Compound; Case; Functional; Remark; C_Q(¹⁷O) [MHz]; EFG asymmetry parameter η
a-InGaZnO₄ (cooling rate 3 K/ps); "O atom (neighbours Ga at 1.88 Å (which has 4 O), Ga at 2.00 Å (3 O), Zn at 2.08 Å (4 O), Zn at 2.30 Å (4 O); 2.47 Å from the defect) at an O vacancy (charge 0; the missing O was bonded to 2 Ga and 2 Zn; nearest metals Ga at 1.5 Å, Zn at 1.8 Å, Zn at 1.9 Å, Ga at 2.4 Å and Zn at 3.5 Å)"; r²SCAN; "such values missed their lab check; a learned potential made the glass; the sign means little, as η is near 1"; 1.93; 0.98